Within PBEsol ΔSCF on r²SCAN+rVV10 geometries, a surface Co atom (bonded to 9 Co, and to C of the adsorbate; 0.1 Å above the adsorbate-free surface's top heavy atom) beside reacted MgCp2 (split into C5H5Mg (on Co) and C5H5 (on Co)) on Co(0001) (clean surface) (coverage 1.19 per nm²) (remark: its lab check passed, but had no case like this; other products may be lower; about the mean of a spin-split line) is found to have a ΔEB(Co 2p3/2) relative to the substrate line of -0.13 eV.
A surface Co atom (bonded to 7 Si, and to S of the adsorbate; 0.5 Å below the adsorbate-free surface's top heavy atom) beside intact adsorbed thiophene on clean Si-Co-Si trilayer-terminated CoSi2(111) (coverage 0.91 per nm²) was studied in r²SCAN ΔSCF on r²SCAN+rVV10 geometries (remark: its lab check passed, but had no case like this), where its ΔEB(Co 2p3/2) relative to the substrate line equals -0.06 eV, its Co 2p3/2 XPS shift due to initial-state effects, measured from the substrate's own peak equals 0.02 eV and its final-state contribution to the Co 2p3/2 core-level shift relative to the substrate peak equals -0.08 eV.